Simulation summary

CsMnCr(CN)$_6$ (F$\bar{4}$3m, cubic) by r2SCAN + spin-orbit coupling -> orbital moments (spins along a, Mn) -0.005 μB, orbital moments (spins along a, Cr) -0.014 μB
LaCmS$_3$ (Pnma, orthorhombic) by r²SCAN -> computed least direct gap 1.24 eV
AlICl$_6$ (P2$_1$, monoclinic) by r2SCAN+rVV10 shifted to the HSE06 gap -> refractive index at long wavelengths 1.92, electronic permittivity 3.68, refractive index at 589 nm 2.00, birefringence at long wavelengths 0.241, birefringence at 589 nm 0.288, Abbe number 15
C$_{10}$H$_9$F$_2$N$_3$O (P$\bar{1}$, triclinic) by r2SCAN+rVV10 -> nearest neighbours (C–H) 1.08 Å, nearest neighbours (C–O) 1.22 Å, nearest neighbours (C–N) 1.29 Å, nearest neighbours (C–F) 1.35 Å, nearest neighbours (C–C) 1.39 Å
Rh$_3$Zn$_2$Ge (P$\bar{3}$m1, trigonal) by r²SCAN -> shear modulus 87.0 GPa, Young's modulus 229 GPa, Poisson ratio 0.32, density 10.6 g/cm³, hydrostatic bulk modulus 208 GPa, universal anisotropy index 0.09
CaNF (C2/m) by r²SCAN -> electron effective mass 2.00 m_e
TbPuPBr2 (P3m1) by r2SCAN+rVV10 -> colour CIELAB (L*) 49, colour CIELAB (a*) -1, colour CIELAB (b*) -10, colour CIELAB (C*) 10
GdScGe2O7 (C2) by r²SCAN -> hole mass (at 9° from [10−1]) 1.4 m_e, hole mass (at 11° from [101]) 5.4 m_e, hole mass (along b) 7.7 m_e